Simulation summary

crystal	symmetry	case	method	remark	result
HgGaSbTe	R3m	electrons	r2SCAN with spin–orbit coupling	The undoped crystal's own electrons and holes change the coefficient by 10 μV/K or more up to 10¹⁸ per cm³ at 300 K, up to 10¹⁹ at 600 K and up to 10¹⁹ at 900 K, and the second set's often at heavier doping and lower temperature too. Those values hang on the gap, and on giving electrons and holes the same relaxation time. r2SCAN can close a real gap. HSE06 gives these bands a gap of 0.01 eV	Seebeck coefficient S at T = 900 K and doping concentration 1e+18 cm⁻³ -107 μV K⁻¹; Seebeck coefficient S at T = 900 K and doping concentration 1e+19 cm⁻³ -153 μV K⁻¹; Seebeck coefficient S at T = 900 K and doping concentration 1e+20 cm⁻³ -150 μV K⁻¹
K2S3Ti	C2/c	holes in the valence band	r2SCAN with spin–orbit coupling	-	Seebeck coefficient S at T = 900 K and doping concentration 1e+18 cm⁻³ 720 μV K⁻¹; Seebeck coefficient S at T = 900 K and doping concentration 1e+19 cm⁻³ 526 μV K⁻¹; Seebeck coefficient S at T = 900 K and doping concentration 1e+20 cm⁻³ 329 μV K⁻¹; Seebeck coefficient S at T = 900 K and doping concentration 1e+21 cm⁻³ 143 μV K⁻¹